When monoclinic BiSbTe3 (No. 11) (temperature: 300) is calculated with derived from AMSET without the carriers' screening of phonons (r2SCAN's bands fitted to HSE06's, with spin-orbit coupling), and from the phonons' Boltzmann equation (r2SCAN+rVV10), the ZT_max (p-type, T = 600 K, κ_ph scaled from 300 K) is 1.01.